First-principles data

intermediate in aqueous ClO⁻ oxidation of the Ge-Si bond in the GeH(SiH3)(OH)-SiH3 SiGe cluster model, 3 further explicit waters, etchant at 1 mol/L, multistep oxidation; at this point: with the bond whole
functional: B3LYP-D4/C-PCM
Ge–Si distance to the leaving group: 2.419 Å

the first transition state in the aqueous oxidation of the Ge-Si bond of Ge(OH)3-SiH3 (a cluster model of SiGe) by peracetic acid with HF, 3 further explicit waters, etchant at 1 mol/L, its parts already together, multistep oxidation; at this point: Ge-F forms
functional: B3LYP-D4/C-PCM
Ge–Si distance to the leaving group: 2.378 Å
magnitude of the imaginary wavenumber: 68 cm⁻¹
length of the forming Ge–F bond: 2.415 Å
angle between the incoming and leaving groups at the reaction center: 73 degrees